First-principles data

According to HSE06 on r2SCAN geometries, a Zn atom (bonded to 4 O; to 5 O without the defect; 2.37 Å from the defect) at an O vacancy (charge +2; the missing O was bonded to 1 Ga and 3 Zn; nearest metals Zn at 2.3 Å, Zn at 2.4 Å, Zn at 2.5 Å, Ga at 3.1 Å and Zn at 3.4 Å) in amorphous Ga-Zn oxide (Ga:Zn = 1:5) (remark: such values missed their lab check; a learned potential made the glass; includes a lasting rearrangement of the glass) has a ⁶⁷Zn quadrupolar coupling constant C_Q of 20.1 MHz.
At the r²SCAN level, an In vacancy near the interface of pseudomorphic In0.5Ga0.5As on InP(001) (6.7 Å into the InP from interface 1, at a site bonded to 4 P) (remark: one site in one model; one charge is only metastable; the same calculation in HSE06 missed its lab check) shows a defect transition level (-2/-3) above EV of In0.5Ga0.5As of 0.28 eV.
At the GGA-PBEsol level, diffusion of the interstitial F along the Σ5 (310)[001] symmetric tilt grain boundary in CsCl-type NiAl (remark: not checked against measurements) shows a migration energy along [001] of 0.69 eV.
According to GGA-PBEsol, a single Co adatom at a close-packed step of Au(100) (remark: the same calculation in r2SCAN+rVV10 missed its lab check on metal adatoms) has an adsorption energy at the base of the step, with respect to an isolated atom (negative means binding) of -4.166 eV.
At the r2SCAN with a full core hole level, an O atom (neighbours Ga at 1.85 Å (which has 4 O), Ga at 2.08 Å (5 O), In at 2.12 Å (5 O); 2.16 Å from the defect) at an O vacancy (charge +2; the missing O was bonded to 1 In and 3 Ga; nearest metals In at 2.0 Å, Ga at 2.3 Å, Ga at 2.3 Å, Ga at 2.6 Å and Ga at 3.4 Å) in amorphous In-Ga-Zn oxide (In:Ga:Zn = 1:2:1) (remark: such values missed their lab check; a learned potential made the glass; includes a lasting rearrangement of the glass) shows an O K-edge XANES onset shift (same atom, with defect minus without) of -0.78 eV and a centre-of-gravity shift of the O K-edge absorption spectrum with respect to the same atom in the defect-free cell of -0.37 eV.
According to HSE06 on r2SCAN+rVV10 geometries, polar orthorhombic (Pca21) ZrO2 with Se on 6.25% of the anion sites (stress-free, Zr32O60Se4 cell, uniform polarization reversal with oxygen crossing the cation planes, through Pbcm) has a theoretical energy band gap (at the transition state) of 3.13 eV.
According to HSE, the Si-Y pair (Si_Al–Y_Al) in 2H-AlN (charge 0, spin 1/2, about C1 symmetry, nucleus: N with 1 Si at 1.81 Å and 3 Al at 1.90 to 1.96 Å, 1.81 Å from the atom with the most spin) has an a_iso(¹⁴N) of 46.7 MHz, a nitrogen-14 anisotropic hyperfine parameter (A∥ − a)/2 of 2.73 MHz, a quadrupolar coupling constant CQ for nitrogen-14 of 0.95 MHz, an asymmetry of the EFG tensor of 0.39, a spin density integrated over the atom's Voronoi cell of 0.080 electrons and a Ns↑ − Ns↓ in the atom's PAW sphere of 0.015 electrons.
According to HSE06 on r2SCAN geometries, ZnTe (F-43m) with Sb on 6.25% of the Te sites (1.1×10²¹ cm⁻³) (periodic array of neutral dopants, at the undoped r2SCAN+rVV10 lattice, no spin-orbit coupling) (remark: this method missed its lab check) has a doping-induced increase in optical bandgap of 0.274 eV.